DFT results

* (121) MgFeCo surface [Imma, no. 74]: r²SCAN work function 3.9 eV
* In2GeTe [I-42d, no. 122]: r2SCAN+rVV10 increase in Raman shift of the highest-energy Raman-allowed mode under a linear compression of 1% 9.08 cm⁻¹
* SrPd5Ge2 [Immm, no. 71]: r²SCAN 300 K resistivity of 8-nm-wide square nanowires from r2SCAN, corrected for spin-orbit interaction where applicable 20.0 μΩ cm, electron Drude lifetime τ_D at room temperature from r2SCAN, with spin–orbit correction if any 12.5 fs, ρ_ph(77 K) from Ziman's formula (r2SCAN, with any SOC correction) 4.48 μΩ cm, bare plasma frequency from the r2SCAN functional, after any correction for spin-orbit effects 4.13 eV, temperature coefficient of the phonon-limited resistivity at room temperature (r2SCAN, with any spin-orbit correction) 0.349 % per K, resistivity along the most resistive direction divided by that along the least resistive (r²SCAN, any spin-orbit correction included) 3.16
* La2ZnO4 [Pnma], (210) surface: r²SCAN VBM depth below vacuum 4.9 eV
* Mg4AgZn [I422]: r²SCAN volume 20 Å3/atom
* SrCdGa4O8 [Imm2]: r²SCAN elastic shear modulus 39 GPa, Young's modulus 104 GPa
* (101) YRh2B2C surface [I4/mmm, no. 139]: r²SCAN surface energy γ 2.0 J/m2
* Pb2Bi2Te4S [P-3m1, no. 164]: Boltzmann equation in r2SCAN+rVV10 proportion of κ_L due to wave-like phonon tunnelling at room temperature (Boltzmann equation, r2SCAN) 19.00 %, mean ratio of phonon line width to phonon frequency at room temperature (DFT-BTE, r2SCAN) 4.80 %, BTE-calculated mean phonon thermal conductivity κ_ph at room temperature using the r²SCAN functional 0.90 W m-1 K-1